B4 In1 N3 P2 (space group R3m); GGA-PBEsol; reflectance at 589 nm 22.01 %; refractive index at a wavelength of 589 nm 2.732; k at 589 nm 0.291; refractive index at a wavelength of 193 nm 3.147; k at 193 nm 1.986